DFT results

Formula & Symmetry & Case & Functional & Remark & Result \\
\hline
Pd3Co2 & Cmmm & - & hybrid DFT (HSE06) & - & cell volume per atom 14 A^3/atom \\
Zn3CuO & Pm-3m & - & DFT (r2SCAN) & - & cell volume per atom 13 A^3/atom \\
Fe5B2Si & I4/mcm & at 6 GPa & DFT-PBEsol & - & DOS near EF (about ±0.4 eV) 0.924 states/eV per atom; degree of spin polarisation around EF -39.67 %; largest single-site spin moment (m_max) 1.806 μ_B \\
MgZnSe2 & Aem2 & - & DFT-PBEsol & doubtful: it relaxed to a cell whose proportions differ from the given one's by over 8% & cell volume per atom 24 A^3/atom \\